Q: What does r2SCAN give for ordered Ga0.8Al0.2P0.8As0.2 (space group Imm2) (ε_biax = -1.6% in the (010) plane)?
A: The longest distance from Ga to its first shell of neighbours is 2.415 Å and the strain normal to the (010) plane is 0.910 %.

Q: What does LDA give for As1 La2 Te1 (space group R-3m) (ε_biax = +0.5% in the (11-20) plane)?
A: The lowest optical phonon at the zone centre (negative if imaginary) is 102.2 cm⁻¹.